Task: estimate the GGA-PBEsol result for a (001)-oriented film of La2Rh2Zn (~12 Å thick, indexed on the ordered crystal's axes).
Answer: lattice parameter a 5.501 Å, lattice parameter b 10.02 Å, average nearest-neighbour interatomic distance 2.590 Å and thickness excluding van der Waals radii 10.49 Å

Task: estimate the r²SCAN result for the Ti7Sn4 (10-11) surface (R-3m) (t_film = 9.5 Å).
Answer: electronic density of states near the Fermi level (within about 0.2 eV) 1.012 states/eV per atom

Q: What does rev-vdW-DF2 give for As2SO2 (C2)?
A: The mean bond length at the S site for 2-fold coordination is 2.301 Å.

Q: What does BEEF-vdW give for the Mg3TiNi4 (110) surface (P4/mmm) (t_film = 10.5 Å)?
A: The electronic density of states near the Fermi level (within about 0.2 eV) is 0.674 states/eV per atom.

Q: What does HSE12 give for a 2D sheet of GeGaSbSe (P3m1) (layer count 2)?
A: The electron band mass is 0.15 m_e.

Task: estimate the GGA-PBEsol result for Mn-site Fe (Fe_Mn) in A-site-ordered perovskite EuCu3Mn4O12 (1 in every 8 substituted) (remark: not the ground state).
Answer: substitutional energy 1.42 eV

Q: What does HSE give for YSc3Rh4Te4 (P-43m)?
A: The calculated band gap is 1.03 eV.

Task: estimate the PET-OMat-S (machine-learned potential) result for the anti-PbCl2-type dirubidium telluride (001) surface (t_film = 10.9 Å).
Answer: surface energy per unit area 0.17 J/m2

Task: estimate the GGA-PBEsol result for the GaAl2P3 (10-10) surface (P31m) (t_film = 5.8 Å).
Answer: surface energy per unit area 0.90 J/m2

Task: estimate the r²SCAN result for the (001) surface of SrRh2As2 (P21/c) (16.7 Å film).
Answer: average nearest-neighbour interatomic distance 2.543 Å, slab thickness between the outermost nuclei 15.51 Å and minimum nearest-neighbour distance 2.315 Å

Task: estimate the HSE result for the Ca8RhAg2 (110) surface (C2/m) (t_film = 10.0 Å) (remark: doubtful: it includes the strain energy of another functional's geometry).
Answer: surface energy per unit area 0.43 J/m2

Task: estimate the r²SCAN+rVV10 result for Ti-site Ru (Ru_Ti) in TiPdGe (P31m) (1 in every 9 substituted).
Answer: electronic density of states near the Fermi level (within about 0.4 eV) 0.648 states/eV per atom

Task: estimate the optB88-vdW result for SnPtS2Se2 (C2) (remark: doubtful: it includes the strain energy of another functional's geometry).
Answer: heat of formation -0.19 eV/atom

Task: estimate the HSE result for the (001) surface of ThTlTe2Br (P21/m) (9.1 Å film).
Answer: calculated lowest direct bandgap 2.479 eV

Q: What does MGGAC give for the Fe2AlSi (110) surface (P4/mmm) (t_film = 3.9 Å)?
A: The magnetic moment per atom is 1.21 μB/atom.

Q: What does SG4 give for Ti-site Hf (Hf_Ti) (site 2 of 3) in Ta4Ti3C7 (R3m) (with 11.1% hafnium)?
A: The electronic density of states near the Fermi level (within about 0.4 eV) is 0.286 states/eV per atom.

Task: estimate the r²SCAN result for the ZrPdSb (001) surface (Pnma) (t_film = 4.0 Å).
Answer: vacuum work function 3.86 eV

Task: estimate the r²SCAN result for K2Mg2AsSb (P4mm) (remark: doubtful).
Answer: direction-averaged hole mass mh (harmonic mean) 0.597 m_e

Task: estimate the r²SCAN result for P substituting for S (site 1 of 3) in Ba2TeS4 (P21/m) (1 in 16).
Answer: calculated maximum gap around the Fermi energy 0.724 eV and calculated E_LUMO − E_HOMO 0.439 eV

Q: What does GGA-PBEsol give for W3CoNiAl3 (P-62c)?
A: The volume per atom is 14.2 Å³/atom.

Task: estimate the HSE result for MgGaVS3Se (Cm).
Answer: largest atomic spin magnetic moment 1.895 μB and median photon energy hν for optical transitions 6.888 eV

Q: What does r²SCAN give for Fr2TeS2 (Cmc2_1)?
A: The calculated lowest direct bandgap is 1.547 eV.

Task: estimate the GGA-PBEsol result for Co-site Zn (Zn_Co) in FeCo2Ga (Fm-3m) (with 12.5% zinc).
Answer: electronic density of states near the Fermi level (within about 0.4 eV) 0.576 states/eV per atom, spin polarization near EF -26.04 %, net magnetic moment of the simulation cell (spin only) 19.28 μB and largest atomic spin magnetic moment 2.742 μB

Q: What does r²SCAN give for a neutral missing Cu atom (v_Cu) in AgCu2I4 (P-42m) (28-atom supercell)?
A: The mean outward displacement of first-shell atoms from the defect site is 0.024 Å and the max. displacement of host atoms is 0.081 Å.

Task: estimate the r²SCAN result for CaVB4 (P6/mmm).
Answer: lattice parameter a 3.042 Å, unit-cell edge length c 7.240 Å, mass per unit volume 3.842 g/cm^3, average nearest-neighbour interatomic distance 2.014 Å and minimum nearest-neighbour distance 1.756 Å

Q: What does optB88-vdW give for Nb3Co (Pm-3n)?
A: The electronic density of states near the Fermi level (within about 0.4 eV) is 1.086 states/eV per atom.

Task: estimate the r²SCAN result for GeSi2C3 (Cm).
Answer: volume per atom 11.3 Å³/atom

Q: What does HSE give for the CaSn2Bi2 (10-11) surface (R-3m) (t_film = 11.6 Å)?
A: The electronic density of states near the Fermi level (within about 0.2 eV) is 0.333 states/eV per atom.

Q: What does GGA-PBEsol give for Y4Po3Te (Pm-3m)?
A: The volume per atom is 29.9 Å³/atom.

Q: What does mBEEF give for Ta substituting for Y in Y2RuAgC (P4/mmm) (1 in 12) (remark: doubtful: it includes the strain energy of another functional's geometry)?
A: The substitutional energy is 2.02 eV.

Task: estimate the GGA-PBEsol result for Ba3Ge2Si2 (Immm).
Answer: electronic density of states near the Fermi level (within about 0.4 eV) 0.561 states/eV per atom

Q: What does LDA give for Mg2Fe3P (R-3m) (remark: not the ground state)?
A: The electronic density of states near the Fermi level (within about 0.4 eV) is 0.857 states/eV per atom, the spin polarization near EF is -18.87 % and the largest atomic spin magnetic moment is 1.376 μB.